clean Ru(0001), methoxo(methyl)bis(methylcyclopentadienyl)hafnium adsorbed on a full inhibitor layer of butanethiol (bound by BuSH → C4H9S* + ½ H2; 5.7 per nm²), 1.57 nm² supercell | rev-vdW-DF2//r²SCAN+rVV10 (remark: not checked against measurements) | molecular E_ads, negative for exothermic adsorption: -0.53 eV
β-Si3N4(0001) surface terminated with 6.0 OH nm⁻² and 6.0 NH nm⁻², RuO4 adsorbed, 1.50 nm² supercell | rev-vdW-DF2//r²SCAN+rVV10 (remark: not checked against measurements; the slab has a lower form) | molecular E_ads, negative for exothermic adsorption: -0.33 eV